First-principles data

CuC4N3 in Ima2 by DFT-LDA (remark: doubtful) -> hole mass (harmonic mean over directions) 1.550 m_e